{"compound": "ordered Hf₀.₅Ti₀.₅Si", "space_group": "P2₁/m", "system": "[010], [100] shear strain component = +1.12%", "method": "CHGNet 0.3.0 (machine-learned potential)", "strain energy [meV per atom]": 0.258, "shear stress component [GPa]": 0.452}
{"compound": "ordered WS₁.₅Se₀.₅", "system": "freestanding sheet", "method": "Stillinger-Weber (force field)", "average in-plane Young's modulus of the sheet [N/m]": 122.3}